Within GGA-PBEsol, a sheet of MnPTe3 is found to have a magnetic moment per atom of 0.32 μB per atom.
Within PBE+U, orthorhombic Eu2Pt6NiIn16 [Cmmm] is found to have a magnetic moment per atom of 0.57 μB per atom.